La2Pt3AuSn4 in P-4m2 / r2SCAN / average partial charge on lanthanum by Bader partitioning: 1.64 e / average partial charge on platinum by Bader partitioning: -1.40 e / average partial charge on gold by Bader partitioning: -0.91 e / average partial charge on tin by Bader partitioning: 0.46 e
TiWFe4 in F-43m, No. 216 / r2SCAN / average partial charge on titanium by Bader partitioning: 1.42 e / average partial charge on tungsten by Bader partitioning: -0.15 e / average partial charge on iron by Bader partitioning: -0.32 e
La3Rh9B2As in P-3m1 / r2SCAN / average partial charge on lanthanum by Bader partitioning: 1.55 e / average partial charge on rhodium by Bader partitioning: -0.49 e / average partial charge on boron by Bader partitioning: -0.05 e / average partial charge on arsenic by Bader partitioning: -0.17 e
FrHBr2 in C2/c, No. 15 / r²SCAN+rVV10 / average partial charge on francium by Bader partitioning: 0.87 e / average partial charge on hydrogen by Bader partitioning: 0.27 e / average partial charge on bromine by Bader partitioning: -0.57 e